α-quartz SiO₂(0001), bare and siloxane-reconstructed, band of the antisymmetric C-H stretch of CH3 bonded to N (the lower in wavenumber of 2 such; 2 modes per cell) at the reacting site after the step SiMe3(NMe2) → SiMe3* + NMe2*, lateral cell size 1.4 nm² by DFT (PBEsol) (remark: such values missed their lab check in r2SCAN+rVV10; the product may have lower forms) => intensity-weighted band center in the harmonic approximation 2946 cm⁻¹
amorphous HfO2 with 6.7 OH per nm², band of the O-H stretch of hydrogen-bonded OH bonded to two Hf (the higher in wavenumber of 2 such; one mode per cell) at the reacting site after the step O-HfCl3* + H2O → O-HfCl2(OH)* + HCl (earlier: HfCl4 binds at O-H and loses Cl as HCl), 1.2 nm² cell by DFT (PBEsol) (remark: such values missed their lab check in r2SCAN+rVV10; one small patch, and a learned potential made the glass; the product may have lower forms) => ν̃_harm 3307 cm⁻¹
adsorbate-free Si₀.₂₅Ge₀.₇₅(001)-2×1, band of the Si-B stretch of BH2 bonded to Si (one mode per cell) at the reacting site after the step BH3(g) → BH2* + H* (at the two atoms of one dimer (bare Si and bare Si)), lateral cell size 2.5 nm² by rev-vdW-DF2 (remark: the product may have lower forms) => ν̃_harm 680 cm⁻¹
clean Mo(110) surface, band of the Si-H stretch of SiH bonded to four Mo (one mode per cell) at the reacting site after the step SiH2Cl* → SiH2* + Cl* (earlier: SiH2Cl2 dissociates at its bond to Cl), lateral cell size 1.1 nm² by r²SCAN+rVV10 (remark: such values missed their lab check in r2SCAN+rVV10; the product may have lower forms) => ν̃_harm 2178 cm⁻¹, ν_anh (Morse estimate) 2098 cm⁻¹, harmonic vibrational frequency upon H-to-D isotopic substitution 1568 cm⁻¹
amorphous InGaZnO₄ surface carrying 6.9 × 10¹⁴ OH/cm², band of the bend of OH bonded to two Zn (one mode per cell) at the reacting site before the step O-H* + TiCl4 → O-TiCl3* + HCl, lateral cell size 1.2 nm² by r²SCAN+rVV10 (remark: such values missed their lab check in r2SCAN+rVV10; one small patch, and a learned potential made the glass) => ν̃_harm 769 cm⁻¹, harmonic vibrational frequency upon H-to-D isotopic substitution 578 cm⁻¹
hexagonal La₂O₃ (P3̄m1), H interstitial paired with an O interstitial, charge +1, at a 6-fold site of O, C1 symmetry, local vibrational mode: the highest of 4, mainly a stretch of O-H by HSE06 at r²SCAN's lattice => ν_harm 3621 cm⁻¹
bare Ru(0001), band of the C-H stretch of CH3 bonded to Si (the higher in wavenumber of 2 such; one mode per cell) at the reacting site after the step SiMe3* → SiMe2* + Me* (earlier: SiMe3(NMe2) dissociates at its bond to NMe2), 1.0 nm² cell by r²SCAN+rVV10 (remark: such values missed their lab check in r2SCAN+rVV10; the product may have lower forms) => ν̃_harm 3016 cm⁻¹, ν_anh (Morse estimate) 2884 cm⁻¹, harmonic vibrational frequency upon H-to-D isotopic substitution 2195 cm⁻¹
AlN(0001), with NH2 on three in four of the top Al atoms and NH3 on the rest, band of the wag of NH2 bonded to Al (mixed with the torsion of NH2 bonded to Al; the 3rd highest in wavenumber of 4 such; 3 modes per cell), 1.0 nm² cell by rev-vdW-DF2 (remark: the slab has an unscreened polarization field) => intensity-weighted band center in the harmonic approximation 610 cm⁻¹
wurtzite ZnO (P63mc), N on O's site next to S on O's site, charge +2, C1 symmetry, local vibrational mode: the 2nd highest of 4, shared by the defect's S and N, in a phonon gap by HSE06 at r²SCAN's lattice (remark: its lab check passed, but had no case like this) => ν_harm 373 cm⁻¹
zinc-blende GaP (F-43m), Mg on Ga's site next to O on P's site, charge -1, Cs symmetry, local vibrational mode: the highest of 3, shared by the defect's O and Mg by DFT (r2SCAN) => ν_harm 503 cm⁻¹, harmonic wavenumber for a supercell of 64 lattice sites with single-k-point sampling 491 cm⁻¹, harmonic vibrational frequency with ¹⁸O substituted for ¹⁶O at the defect O atom 482 cm⁻¹, harmonic mode frequency ω (defect Mg as ²⁶Mg instead of ²⁴Mg) 499 cm⁻¹
2H-MoS2 (P63/mmc), C on S's site next to Ti on Mo's site, 2H polytype, at the measured lattice, charge 0, Cs symmetry, local vibrational mode: the 3rd highest of 3 by DFT (r2SCAN) (remark: may lie within the host's longitudinal optical band) => ν_harm 498 cm⁻¹, harmonic frequency with ¹³C substituted for ¹²C at the defect C atom 487 cm⁻¹, harmonic wavenumber with ⁴⁶Ti in place of ⁴⁸Ti at a Ti 2.06 Å from the defect's C 499 cm⁻¹
Si(100)-(2×1), with one H on each dimer atom, band of the skeletal bend at Si bonded to C, two O and Si (mixed with the Si-Si stretch of Si bonded to C, two O and Si; the highest in wavenumber of 3 such; one mode per cell) at the reacting site after the step Si-H* + SiPh(OMe)3 → Si-SiPh(OMe)2* + MeOH, 1.2 nm² cell by rev-vdW-DF2 (remark: the product may have lower forms) => ν̃_harm 527 cm⁻¹
tungstenite (WS₂) (P6₃/mmc), W vacancy paired with the H interstitial, 2H polytype, at the measured lattice, charge 0, Cs symmetry, local vibrational mode: the 3rd highest of 3, a bend or wag of H across its bond to S by hybrid DFT (HSE06) => ν_harm 682 cm⁻¹
wurtzite GaN (P6₃mc), P substitutional on N paired with a Ga interstitial, charge +3, Cs symmetry, local vibrational mode: the 3rd highest of 3, in a phonon gap by RPBE at r²SCAN's lattice (remark: its lab check passed, but had no case like this) => ν_harm 403 cm⁻¹
clean Ir(111) surface, band of the rock of CH3 bonded to N (the 3rd highest in wavenumber of 3 such; one mode per cell) at the reacting site after the step SiMe3* → SiMe2* + Me* (earlier: SiMe3(NMe2) dissociates at its bond to NMe2), lateral cell size 1.0 nm² by r²SCAN+rVV10 (remark: such values missed their lab check in r2SCAN+rVV10; the product may have lower forms) => ν̃_harm 1071 cm⁻¹, harmonic vibrational frequency upon H-to-D isotopic substitution 826 cm⁻¹
hydrogen-terminated Si-face 4H-SiC(0001) surface (one H on each surface Si), band of the symmetric N-C stretch of CH3 bonded to N (mixed with the rock of CH3 bonded to N; 3 modes per cell) at the reacting site after the step Si-H* + Hf(NMe2)4 → Si-Hf(NMe2)3* + HNMe2, lateral cell size 1.0 nm² by DFT (PBEsol) (remark: the product may have lower forms) => intensity-weighted band center in the harmonic approximation 960 cm⁻¹
zinc blende CdTe, P substitutional on Te paired with a P substitutional on Te, charge +1, C2v symmetry, local vibrational mode: the highest of 5, shared by the defect's P and P by DFT (r2SCAN) => ν_harm 467 cm⁻¹, harmonic wavenumber for a supercell of 64 lattice sites with single-k-point sampling 465 cm⁻¹
hydroxylated alpha-Al₂O₃ (0001) carrying 15.3 × 10¹⁴ bridging OH/cm², band of the C-C stretch of CH3 bonded to C (one mode per cell) at the reacting site after the step O-SiMe3* + ZnEt2 → O-ZnEt* + SiMe3Et (earlier: SiMe3(NMe2) binds at O-H and loses NMe2 as HNMe2), lateral cell size 1.4 nm² by rev-vdW-DF2 (remark: such values missed their lab check in r2SCAN+rVV10; the product may have lower forms) => ν̃_harm 987 cm⁻¹
bare InP(110), band of the In-O stretch of O bonded to In and Mo (one mode per cell) at the reacting site after the step MoO2Cl2 → MoO2Cl* + Cl*, 1.5 nm² cell by DFT (PBEsol) (remark: the product may have lower forms) => ν̃_harm 317 cm⁻¹
C (Fd-3m), Mg on C's site next to interstitial H, charge -1, Cs symmetry, local vibrational mode: the highest of 4, mainly a stretch of C-H by RPBE at r²SCAN's lattice (remark: may depend on the cell's size and k-points; rough, as the stretch pulls hard on its neighbours) => ν_harm 3509 cm⁻¹
clean Rh(111) surface, band of the bend of SiH bonded to Cl and two Rh (the lower in wavenumber of 2 such; one mode per cell) at the reacting site before the step SiH2Cl* → SiH2* + Cl* (earlier: SiH2Cl2 dissociates at its bond to Cl), lateral cell size 1.0 nm² by r²SCAN+rVV10 (remark: such values missed their lab check in r2SCAN+rVV10) => ν̃_harm 604 cm⁻¹, harmonic vibrational frequency upon H-to-D isotopic substitution 449 cm⁻¹
β-Si₃N₄(0001) with 6.0 NH₂/nm² and 6.0 NH/nm², band of the symmetric N-H stretch of NH2 bonded to Hf (the lower in wavenumber of 2 such; one mode per cell) at the reacting site after the step N-H* + N-Hf(NH2)3* → (N)2Hf(NH2)2* + NH3 (earlier: HfCl4 binds at N-H and loses Cl as HCl, then NH3 replaces the grafted group's Cl with NH2, releasing HCl (three times)), lateral cell size 1.5 nm² by r²SCAN+rVV10 (remark: such values missed their lab check in r2SCAN+rVV10; the product may have lower forms) => ν̃_harm 3453 cm⁻¹, ν_anh (Morse estimate) 3294 cm⁻¹, harmonic vibrational frequency upon H-to-D isotopic substitution 2497 cm⁻¹
bare Co(0001), band of the symmetric Co-Cl stretch of Cl bonded to three Co (mixed with the motion of the slab's own bonds; one mode per cell) at the reacting site after the step MoOCl4 → MoOCl3* + Cl*, 0.8 nm² cell by rev-vdW-DF2 (remark: such values missed their lab check in r2SCAN+rVV10; the product may have lower forms) => ν̃_harm 307 cm⁻¹
cubic Y2O3 (Ia-3), Zr on Y's site next to interstitial O, charge -1, C1 symmetry, local vibrational mode: the 2nd highest of 3 by PBEsol at r²SCAN's lattice (remark: its lab check passed, but had no case like this; may lie within the host's longitudinal optical band) => ν_harm 611 cm⁻¹